First-principles data

a free-standing (101) film of 6 cation layers cut from polar orthorhombic (Pmn21) HfO2, indexed on a 3.4 × 5.1 × 3.8 Å cell, with 1 × (F⁻ added on the positive face and O replaced by F on the negative face) per 26 Å² cell by r2SCAN+rVV10 (remark: not checked against measurements; it may have no barrier to the lower form; only metastable) → polar displacement ratio u_mid/u_bulk (mid-film component along u_bulk) 124 %, magnitude of the in-plane cation–anion polar displacement at the film center 0.262 Å, cation off-centering with respect to the anion sublattice in the middle of the film, toward the positive face 0.291 Å
a free-standing (011) film of 8 cation layers cut from polar orthorhombic (Pca21) Hf0.5Zr0.5O2, polar axis c, Hf and Zr in alternate planes, with 3 × (O replaced by 2 F) on each face per 37 Å² cell by r2SCAN+rVV10 (remark: not checked against measurements) → polar displacement ratio u_mid/u_bulk (mid-film component along u_bulk) 73 %, magnitude of the in-plane cation–anion polar displacement at the film center 0.196 Å, cation off-centering with respect to the anion sublattice in the middle of the film, toward the positive face 0.105 Å